Calculated properties

Formula & System & Theory & Remark & Result \\
\hline
otherwise bare amorphous InGaZnO4 slab carrying 3.4 adsorbed HF per nm² & simulation cell with a 1.16 nm² cross-section parallel to the surface & r2SCAN+rVV10 & a rebuilt layer, which a real surface needn't reach; from a provisional projection; one patch of a glass that a learned potential made & ⟨ICOHP⟩ of intact Ga–O back bonds, before modification, surface Ga sites taking up 1 added F -5.61 eV; final-state average ICOHP of the unbroken back bonds to O of surface Ga atoms having 1 added F neighbors -6.38 eV \\
initially bare tetragonal SrTiO3(001), TiO2-ended, after replacing 0.8 O per nm² by 2 Br each & 1.21 nm² cell & r2SCAN+rVV10 & from a provisional projection & ⟨ICOHP⟩ of intact Ti–O back bonds, before modification, surface Ti sites taking up 1 added Br -4.86 eV; final-state average ICOHP of the unbroken back bonds to O of surface Ti atoms having 1 added Br neighbors -4.90 eV \\
initially clean (1-102) facet of α-phase Al2O3 with HBr adsorbed to a surface density of 1.6 × 10¹⁴ molecules/cm² & simulation cell with a 1.22 nm² cross-section parallel to the surface & r2SCAN+rVV10 & from a provisional projection & ⟨ICOHP⟩ of intact Al–O back bonds, before modification, surface Al sites taking up 1 added Br -5.00 eV; final-state average ICOHP of the unbroken back bonds to O of surface Al atoms having 1 added Br neighbors -4.14 eV \\
HBr/TiO2(110) (rutile, 5.2 molecules nm⁻² adsorbed on the clean surface) & simulation cell with a 1.15 nm² cross-section parallel to the surface & r2SCAN+rVV10 & a rebuilt layer, which a real surface needn't reach; from a provisional projection; sensitive to the slab's thickness & ⟨ICOHP⟩ of intact Ti–O back bonds, before modification, surface Ti sites taking up 1 added Br -4.24 eV \\